Calculated properties

Hg3V2O8 in Cmce, orthorhombic; DFT-r2SCAN (remark: with a line 93% as strong at 884 cm⁻¹); wavenumber of the most intense Raman band in the region above 50 cm⁻¹ 344 cm⁻¹